Computed values

| Compound | Symmetry | Case | Method | Remark | ω_max(Γ) [cm⁻¹] | experiment |
|---|---|---|---|---|---|---|
| rock-salt PbSe | Fm-3m | +2% biaxial strain in the (111) plane, other dimensions held | PBEsol | without LO-TO splitting | 41 | unstrained PbSe (Fm-3m): zone-centre TO phonon 44 cm⁻¹ (300 K) |